1. amorphous In-Ga-Zn oxide (In:Ga:Zn = 1:4:1), O atom (bonded to 1 In and 2 Ga; 3.93 Å from the defect) at interstitial H (charge -1; as a hydroxyl; nearest metals Ga at 2.5 Å, Ga at 2.6 Å, In at 2.8 Å, Ga at 2.8 Å and Ga at 3.6 Å): HSE06 on r²SCAN geometries (remark: such values missed their lab check; a learned potential made the glass; metals trap two of the electrons, and in HSE06 such forms are almost never as stable as charge +1) ¹⁷O quadrupolar coupling constant C_Q 3.60 MHz
2. Al3Sc (Pm-3m), free-standing 2.53 nm diameter [100] nanowire, 120 atoms per repeat, as Al90Sc30, 300 K, current along the wire, by projection on atomic spheres: r2SCAN meta-GGA ballistic conductance fraction at undercoordinated sites 43.0 %
3. Mo((CH3)3CN)2(N(CH3)2)2 adsorbed on Si-terminated tetragonal MoSi2(112) precovered with 2.4 N(CH3)2 per nm², in-plane cell area 1.65 nm²: rev-vdW-DF2 smallest bond length between Mo of the adsorbate and Si of the surface 3.20 angstrom, shortest Mo-Mo bond length at the adsorbate/surface interface 3.39 angstrom, smallest bond length between N of the adsorbate and Si of the surface 1.88 angstrom, longest C-C bond length in the adsorbate 1.54 angstrom, max. Mo-N bond length (adsorbate) 2.23 angstrom, max. C-N bond length (adsorbate) 1.49 angstrom
4. Ru(EtCp)2 adsorbed on aminated monoclinic HfO2(001), with 3.8 bridging NH2 and 3.8 bridging OH per nm², molecularly adsorbed at 0.95 per nm²: r²SCAN+rVV10 (remark: the surface is metastable, as it has a lower form) deformation energy of the substrate 0.01 eV, E$_{def}$(adsorbate) 0.03 eV, interaction energy between the distorted adsorbate and distorted surface -0.93 eV, nonlocal vdW term of the adsorption energy -0.65 eV
5. GaN, Pt$_{Ga}$, charge -1, spin 1, about C3v symmetry, nucleus: Ga with 4 N at 1.91 to 1.97 Å, 3.18 Å from the atom with the most spin, mean of 6 alike: DD-PBE0 on HSE06 geometries (remark: the isotropic part lacks core polarization) isotropic hyperfine parameter a(⁶⁹Ga) -11.9 MHz, anisotropic part (A∥ − a$_{iso}$)/2 of the ⁶⁹Ga hyperfine interaction 0.88 MHz
6. NH2 adsorbed on AlN(0001), with three F for every four top Al atoms, coverage 1.00 per nm², intact: RPBE-D3//r²SCAN+rVV10 (remark: not checked against measurements; the slab has an unscreened polarization field; a bond of the surface opens) adsorption energy, defined as E(adsorbate/surface) − E(surface) − E(free adsorbate) -2.12 eV
7. amorphous In-Ga-Zn oxide (In:Ga:Zn = 1:1:4), O atom (bonded to 1 In, 2 Ga and 1 Zn at 1.87 to 2.25 Å), defect-free, quenched sample 6: HSE06 on r²SCAN geometries (remark: such values missed their lab check; a learned potential made the glass) ¹⁷O quadrupolar coupling constant C_Q 2.19 MHz
8. RuCl4(a) → RuCl3(a) + Cl(a) on Al-terminated RuAl(100) predosed to a coverage of 16.7 H atoms/nm², supercell area of 1.07 nm²: harmonic transition-state theory on optB88-vdW//rev-vdW-DF2 (remark: the same calculation in rev-vdW-DF2 missed its lab check on clean surfaces' barriers; the layer rearranges into a higher form than its reference, and a lower one may exist; any barrier to entering the layer is left out; may be too fast, as any rise to the separated fragments isn't counted) log10 γ (reaction probability per gas-phase collision with the surface, no blocking by the layer, 300 °C) 0.0
9. α-Al$_2$O$_3$, vanadium incorporated on the aluminum sublattice, charge -1, spin 3/2, about C3 symmetry, nucleus: V with 6 O at 2.03 to 2.08 Å, part of the defect and with the most spin: HSE06 hybrid DFT N↑ − N↓ in the atom's Voronoi cell 2.650 electrons, N$_s$↑ − N$_s$↓ in the atom's PAW sphere 0.014 electrons, atomic p spin population ρ$_p$ (PAW sphere) 0.020 electrons, d-projected spin magnetization within the atom's PAW sphere 2.607 electrons
10. hydroxylated α-cristobalite SiO$_2$(101) (single silanols, 4.9 OH/nm²), band of the O-H stretch of hydrogen-bonded OH bonded to Si and Ta (one mode per cell) at the reacting site before the step Ta-O-H* + HfCl4 → Ta-O-HfCl3* + HCl (earlier: TaCl5 binds at O-H and loses Cl as HCl, then H2O replaces the grafted group's Cl with OH, releasing HCl (four times)), in-plane cell area of 1.6 nm²: rev-vdW-DF2 (remark: such values missed their lab check in r2SCAN+rVV10) harmonic normal-mode frequency 3517 1/cm
11. anatase TiO2 (I41/amd), Ni on Ti's site, charge +1, spin 1/2, about Cs symmetry, nucleus: O with 1 Ni at 1.84 Å and 2 Ti at 1.95 to 1.97 Å, 3.65 Å from the atom with the most spin: r²SCAN on HSE06 geometries (remark: a lower, rearranged state exists) electric quadrupole interaction constant eQV_zz/h of O-17 -6.64 MHz, N↑ − N↓ in the atom's Voronoi cell -0.011 electrons
12. ligand exchange [TaO(OH)$_3$(H$_2$O)$_2$] + C$_6$H$_{13}$NO$_4$ → [Ta(C$_6$H$_{10}$NO$_4$)(OH)$_2$(H$_2$O)] + 3 H$_2$O in water, ligand, in any protonation state: bicinate: r²SCAN-D4/SMD//B3LYP-D4 with no outer waters (remark: not checked against measurements, and ωB97M-V/SMD's mean absolute error on binding constants is 9.3 log units) base-10 logarithm of the equilibrium constant at 25 °C 10.1